DFT results

CCSD(T)//ωB97X-D3(BJ) gives gaseous AlCl2(NHMe) (name: dichloro(methylamido)aluminium) an IP_vert of 9.63 eV.